First-principles data

When hexagonal LuScO₃ (lutetium scandate) (space group P6₃cm) is calculated with r²SCAN, the mass density is 6.89 g/cc, the decomposition energy (negative if stable) is 45 meV per atom and the atomisation energy per atom is 7.19 eV per atom. When orthorhombic BeZn₂O₃ (space group Imm2) is calculated with r²SCAN, the mass density is 5.25 g/cc, the decomposition energy (negative if stable) is 64 meV per atom and the atomisation energy per atom is 4.56 eV per atom. When rhombohedral ScDySb₂ (space group R3̄m) is calculated with r²SCAN, the mass density is 6.81 g/cc, the decomposition energy (negative if stable) is 8 meV per atom and the D(E_F) is 0.13 per eV per atom. We ran r²SCAN on orthorhombic ordered Hf₀.₂₅Zr₁.₇₅O₃S (space group P222₁) and found that its mass density is 6.31 g/cc, its decomposition energy (negative if stable) is 38 meV per atom and its atomisation energy per atom is 7.08 eV per atom. When tetragonal Fe₃Mn₅Si₁₆ (space group P4/mmm) is calculated with r²SCAN, the mass density is 4.90 g/cc, the decomposition energy (negative if stable) is 45 meV per atom, the atomisation energy per atom is 4.58 eV per atom and the D(E_F) is 0.25 per eV per atom. We ran r²SCAN on tetragonal Sn₂ThN (space group P4/nmm) and found that its mass density is 8.43 g/cc, its decomposition energy (negative if stable) is 42 meV per atom, its atomisation energy per atom is 5.29 eV per atom and its D(E_F) is 0.24 per eV per atom. When beta-NiMn is calculated with r²SCAN, the mass density is 7.58 g/cc, the decomposition energy (negative if stable) is -66 meV per atom, the atomisation energy per atom is 4.22 eV per atom and the D(E_F) is 0.50 per eV per atom. We ran r²SCAN on cubic Cd₃Li (space group Pm3̄m) and found that its mass density is 7.16 g/cc, its decomposition energy (negative if stable) is 36 meV per atom, its atomisation energy per atom is 1.35 eV per atom and its D(E_F) is 0.33 per eV per atom. When tetragonal Nb₂SiTe₂ (space group I4/mmm) is calculated with vdW-DF-cx, the mass density is 7.58 g/cc, the decomposition energy (negative if stable) is 302 meV per atom and the D(E_F) is 0.67 per eV per atom. We ran r²SCAN+rVV10 on KNaAl2Bi2Sb6 (space group Pmn21) and found that its mass density is 5.44 g/cc, its decomposition energy (negative if stable) is 12 meV per atom and its atomisation energy per atom is 2.87 eV per atom. We ran optB88-vdW on rhombohedral CuSbI (space group R3̄m) and found that its mass density is 5.68 g/cc and its decomposition energy (negative if stable) is 84 meV per atom. When orthorhombic Bi₃Ir₂CoHf₃ (space group Imm2) is calculated with r²SCAN, the mass density is 13.97 g/cc and the atomisation energy per atom is 5.55 eV per atom. Experimentally, YSF (P63/mmc) has a density of 3.93 g/cm³ (hexagonal β, 293 K, directly measured, not X-ray, direct density measurement). When hexagonal YSF (yttrium fluorosulfide) (space group P6₃/mmc) is calculated with r²SCAN, the mass density is 3.92 g/cc, the decomposition energy (negative if stable) is 38 meV per atom and the atomisation energy per atom is 5.95 eV per atom. When tetragonal Dy₂LiSi₂ (space group P4/mbm) is calculated with GGA-PBEsol, the mass density is 6.25 g/cc and the D(E_F) is 0.57 per eV per atom. When CsMoF4 (space group P21/c) is calculated with r²SCAN, the mass density is 4.55 g/cc, the decomposition energy (negative if stable) is 29 meV per atom and the atomisation energy per atom is 4.43 eV per atom. Experimentally, AlAsO4 (trigonal, P3121) has a density of 3.359 g/cm³. We ran r²SCAN on monoclinic AlAsO₄ (aluminum arsenate) (space group P2/c) and found that its mass density is 5.22 g/cc, its decomposition energy (negative if stable) is 34 meV per atom and its atomisation energy per atom is 5.11 eV per atom.